DFT results

A neutral vacancy on the aluminum sublattice (V_Al) (site 3 of 8) in TiMo2Al8 [#8] (vs. pure elements, 33 atoms/cell) was studied in r²SCAN, where its defect formation enthalpy ΔH_f equals 1.9 eV.
A substitutional germanium impurity at the gold site (Ge_Au) in fluorite-type AuIn2 (1 out of 8) was studied in HSE, where its DOS within ~0.4 eV of E_F equals 0.308 states/eV per atom.
Within r2SCAN+SOC, a (100) slab of Y2ScGe2 [#127] (film thickness 10.9 Å) is found to have an electron work function of 3.0 eV.
Within r²SCAN, Pd6Ga6Al2Cd [R-3] is found to have a mass per unit volume of 8.179 g/cm^3, a mean NN distance of 2.531 Å, a length of lattice vector a of 7.460 Å, a c-axis length of 15.46 Å, an average distance from Al to its 6 nearest neighbors of 2.573 Å and an average distance from Cd to its 6 nearest neighbors of 2.701 Å.
Within HSE, neutral tin on the niobium site (Sn_Nb) (14-fold site) in Nb4Sn3 [#139] (supercell of 35 atoms, under niobium-rich conditions) (remark: doubtful: it includes the strain energy of another functional's geometry) is found to have a defect formation enthalpy ΔH_f of 2.4 eV.
A (11-20) slab of Y2CF2 [#164] (film thickness 5.4 Å) was studied in HSE, where its VBM depth below vacuum equals 3.1 eV.
A substitutional platinum impurity at the niobium site (Pt_Nb) in 1T-NbS2 (1 out of 9) was studied in r2SCAN+D3(BJ), where its length of lattice vector a equals 3.401 Å, its c-axis length equals 5.796 Å, its average bond length at the dopant site (6 nearest neighbors) equals 2.391 Å and its change in average atomic volume equals 0.293 %.
Within PET-MAD-S 1.6 (machine-learned potential), a (101) slab of Cu2ZnI4 [#121] (film thickness 21.3 Å) is found to have a surface energy of 0.1 J m-2.
Within HSE, a (11-20) slab of Mo3MnAl2C2 [#156] (film thickness 5.9 Å) (remark: doubtful) is found to have an electron work function of 4.0 eV.
Al8P5BiAs2 [#6] was studied in r²SCAN, where its m_h* (harmonic average over directions) equals 0.323 m_0 and its ΔE_mix vs. Pm Al8P5As3 and Pm Al8P5Bi3 equals 10.22 meV atom⁻¹.
Y6PdPtAg4 [#139] was studied in DFT-LDA (remark: doubtful: it includes the strain energy of another functional's geometry), where its heat of formation equals -0.6 eV/atom.
Within r²SCAN, a substitutional cesium impurity at the barium site (Cs_Ba) in BaRhCu2 [#160] (1 out of 8) is found to have a length of lattice vector a of 4.312 Å, a c-axis length of 16.42 Å, an average bond length at the dopant site (2 nearest neighbors) of 3.097 Å and a change in average atomic volume of 1.193 %.
Within r²SCAN, a (100) slab of K4H3F [#139] (film thickness 11.0 Å) is found to have an EA of 0.4 eV.
Cu2In2S3Te [#5] was studied in HSE, where its computed largest energy gap near the Fermi level equals 1.090 eV and its computed energy gap between occupied and unoccupied states equals 1.090 eV.
Within r²SCAN, Nb2VN3 [#155] is found to have a DOS within ~0.4 eV of E_F of 0.165 states/eV per atom.
Within HSEsol+SOC, a (101) slab of MgTaN2 [#141] (film thickness 11.5 Å) is found to have a computed bandgap of 0.0 eV.